Calculated properties

[rev-vdW-DF2//r2SCAN+rVV10] H-covered Ge(111), reaction GaCH3(g) + H* → GaH(CH3)* (insertion in a surface bond) at a surface Ge atom, 1.25 nm² cell (remark: not checked against measurements): activation barrier from the adsorbed state = 0.35 eV, TS energy vs. separated reactants = 0.11 eV, reverse reaction barrier = 1.34 eV, overall reaction barrier, maximum energy rise from any state to a subsequent state = 0.35 eV
[HSE] monoclinic Ga2O3, Ca(Ga)–Zr(Ga) center, charge +1, spin 1/2, on the Ga site with 6 O at a mean 2.00 Å and the Ga site with 6 O at a mean 2.00 Å, about C1 symmetry, nucleus: Zr with 6 O at 1.96 to 2.18 Å, part of the defect, 5.15 Å from the atom with the most spin (remark: the isotropic part lacks core polarization): ⁹¹Zr dipolar hyperfine term T (A∥ = a_iso + 2T) = -0.04 MHz
[HSE06 on r2SCAN geometries] a-Ga-Zn-O (cation ratio Ga:Zn = 5:1), O atom (of a hydroxyl; neighbours Ga at 1.85 Å (which has 4 O), Zn at 2.12 Å (4 O); H at 0.982 Å; 0.98 Å from the defect) at interstitial H (charge +1; as a hydroxyl; nearest metals Ga at 2.3 Å, Zn at 2.4 Å, Zn at 2.8 Å, Ga at 3.0 Å and Ga at 3.3 Å) (remark: such values missed their lab check; a learned potential made the glass; the sign means little, as η is near 1): NQCC C_Q for ¹⁷O = 6.66 MHz, EFG asymmetry parameter η = 0.89
[r2SCAN+rVV10] single Fe adatom on bare CoSi2(111), ending in a Si-Co-Si trilayer: adatom–Si bond length (shortest) at the most stable site = 2.35 Å, height above the topmost atom of the clean surface at the most stable adsorption site = 0.72 Å, q_Bader at the most stable adsorption site = 0.36 e, abs(m_s) of the adatom from Hirshfeld partitioning, lowest-energy adsorption site = 2.86 μ_B
[harmonic transition-state theory on r2SCAN+rVV10//rev-vdW-DF2] the reaction Ru(cyclo[CCHCHCHCH])* → Ru* + cyclo[CCHCHCHCH]* on Ru(0001) (remark: the same calculation in rev-vdW-DF2 missed its lab check on barriers; an adsorbate's ring lies on the surface, and has nearly left its metal): log₁₀ of the forward rate constant k_f (s⁻¹) at 200 °C = 3.9, log₁₀ of the forward rate constant k_f (s⁻¹) at 300 °C = 5.5, log₁₀ of the forward rate constant k_f (s⁻¹) at 400 °C = 6.7
[r²SCAN] a-In-Zn-O (cation ratio In:Zn = 1:1), O atom (bonded to 4 In at 2.18 to 2.25 Å), defect-free, quenched sample 5 (remark: such values missed their lab check; a learned potential made the glass): NQCC C_Q for ¹⁷O = -2.39 MHz, EFG asymmetry parameter η = 0.39
[r2SCAN+rVV10] hydroxyl-terminated α-Al2O3(0001) at a bridging OH coverage of 15.3 nm⁻², In atom (bonded to 3 I, and to 3 O of the surface) of intact adsorbed InI3, coverage 0.73 per nm²: d_min(In–I) = 2.78 Å, longest In–I bond length = 2.84 Å, length of the shortest bond from indium to surface oxygen = 2.30 Å, longest adsorbate–surface In–O bond = 2.34 Å, height h above the top non-H atom of the adsorbate-free slab = 1.8 Å
[HSE] zinc blende GaP in F-43m, point defect Cl(P), net spin 1 μB at charge +1 and 0 μB at charge 0 (remark: one charge is never the lowest (negative U)): (0/+1) donor level above the valence band = 1.46 eV, (0/+1) donor level below the conduction band = 0.80 eV